Ge3Si (P-3m1, #164), +1% equibiaxial strain in (11-20) by LDA (remark: without LO-TO splitting) → highest Γ-point phonon frequency 394 cm⁻¹